We ran r2SCAN on the (100) surface of tetragonal MnGaAl2 intermetallic (space group I4/mmm, #139) (d_slab = 7.5 Å) and found that its DOS near E_F (about ±0.2 eV) is 0.509 states/eV per atom, its spin polarisation of the electronic states near the Fermi level is -22.39 % and its maximum local spin moment is 3.807 Bohr magnetons. When the (11-20) surface of rhombohedral Nb4Rh intermetallic (space group R-3m, #166) (d_slab = 9.1 Å) is calculated with r2SCAN, the DOS near E_F (about ±0.2 eV) is 0.995 states/eV per atom.